Computed values

Formula & Case & Functional & Remark & Result \\
\hline
isolated slab of 8 cation layers cleaved from bulk Fm-3m fluorite CeO$_2$ parallel to (110) & HCl coverage of 2 per 42 Å² on each side & r2SCAN+rVV10 & not checked against measurements; sensitive to the arrangement of H & average cation Bader charge in cation layer 1 (counted from the surface with the higher vacuum level) 2.35 e; average cation Bader charge in cation layer 2 (counted from the surface with the higher vacuum level) 2.38 e; average cation Bader charge in cation layer 3 (counted from the surface with the higher vacuum level) 2.39 e; average cation Bader charge in cation layer 4 (counted from the surface with the higher vacuum level) 2.38 e; average cation Bader charge in cation layer 5 (counted from the surface with the higher vacuum level) 2.38 e; average cation Bader charge in cation layer 6 (counted from the surface with the higher vacuum level) 2.39 e \\
isolated SnO$_2$(110) slab of 4 cation planes built from the α-PbO$_2$-like Pbcn phase & indices for (a, b, c) = (4.7, 5.7, 5.2) Å, 2 HF(ads) per 39 Å² on each side & r2SCAN+rVV10 & not checked against measurements & cation Bader charge averaged over cation layer 1 on both sides (layer 1 = outermost) 2.61 e; cation Bader charge averaged over cation layer 2 on both sides (layer 1 = outermost) 2.60 e \\